DFT results

Si substituting for C close to the interface between SiO2 and 4H-SiC(11-20) (in 4H-SiC, 3.7 Å from interface 2, site coordinated by 4 Si) was studied in r2SCAN (remark: one site in one model; includes a wider rearrangement of the stack; not converged with the cell's size; its depth differs with its charge; the same calculation in HSE06 missed its lab check), where its transition level above valence band of 4H-SiC (+4/+3) equals 0.45 eV, its transition level above valence band of 4H-SiC (+3/+2) equals 0.61 eV and its transition level above valence band of 4H-SiC (+2/0) equals 1.17 eV.